Calculated properties

According to revTPSS, the neutral sulfur vacancy in HP3-SiS2 (24-atom supercell) has a computed widest band gap in the vicinity of the Fermi level of 2.892 eV and a computed E_LUMO − E_HOMO of 2.892 eV.

According to LDA, MnFe (Pm-3m) has a lattice constant a of 2.741 angstrom, a ρ of 8.929 g cm⁻³, a mean NN distance of 2.374 angstrom and a smallest interatomic separation of 2.374 angstrom.